DFT results

Within DFT-LDA, C<sub>5</sub>Si<sub>3</sub>Ti<sub>2</sub> in P3m1, No. 156 ([0001] axis strained by +1%, remaining dimensions unchanged) (remark: doubtful) is found to have an electron effective mass of 0.93 m₀. InN<sub>2</sub>Ti in C2/m, No. 12 was studied in DFT (PBE), where its mean atomic volume equals 12 A^3/atom. Within ADP (force field), hcp nickel ((11-20)-plane biaxial strain: -2.4%) (remark: without LO-TO splitting) is found to have a maximum zone-center phonon frequency (no LO-TO splitting) of 342 cm^-1. MgCdGa4O8 in F-43m (-2% biaxial strain in the (001) plane) was studied in HSE06@PBE, where its calculated smallest direct gap equals 3.675 eV.